Simulation summary

rev-vdW-DF2 gives RuH2 on CsCl-type RuSi(110) terminated by both Ru and Si a smallest bond length between Ru of the adsorbate and Si of the surface of 2.26 angstrom, a shortest bond between an Ru atom of the adsorbate and an Ru atom of the surface of 2.74 angstrom, a smallest bond length between H of the adsorbate and Ru of the surface of 1.79 angstrom and a r(Ru–H) within the adsorbate of 1.80 angstrom.